- YAG (Y3Al5O12) (space group Ia-3d), Ta on Al's site, on the 16a site with 6 O neighbours at a mean 1.92 Å: HSE06 zero phonon line (hole capture at charge +1) 4.63 eV, relaxation energy (hole capture at charge +1) 1.17 eV, mean phonon energy (hole capture at charge +1) 85 meV, lower bound on the Huang Rhys factor (hole capture at charge +1) 13.9, classical barrier to nonradiative capture (hole capture at charge +1) 2.54 eV, emission peak if radiative (hole capture at charge +1) 3.46 eV
- α-quartz silicon dioxide (space group P3_221), point defect Cr_{Si}: r2SCAN with HSE06 band edges (remark: this method missed its lab check on levels) zero phonon line (hole capture at charge -1) 5.09 eV, relaxation energy (hole capture at charge -1) 1.44 eV, mean phonon energy (hole capture at charge -1) 95 meV, classical barrier to nonradiative capture (hole capture at charge -1) 2.32 eV, emission width at 300 K (hole capture at charge -1) 0.89 eV
- 4H-carborundum, point defect Ta_{C}, on the 2a site with 4 Si neighbours at a mean 1.89 Å: DD-RSH-CAM zero phonon line (electron capture at charge +2) 1.91 eV, relaxation energy (electron capture at charge +2) 0.36 eV, mean phonon energy (electron capture at charge +2) 63 meV, classical barrier to nonradiative capture (electron capture at charge +2) 1.71 eV, emission peak if radiative (electron capture at charge +2) 1.56 eV, emission width at 300 K (electron capture at charge +2) 0.38 eV
- ordered Hf0.5Zr0.5O2 (space group Cmmm), point defect Pb_{Hf}: r2SCAN with HSE06 band edges zero phonon line (electron capture at charge -1) 2.69 eV, relaxation energy (electron capture at charge -1) 1.01 eV, mean phonon energy (electron capture at charge -1) 72 meV, lower bound on the Huang Rhys factor (electron capture at charge -1) 14.0, classical barrier to nonradiative capture (electron capture at charge -1) 0.71 eV, emission width at 300 K (electron capture at charge -1) 0.67 eV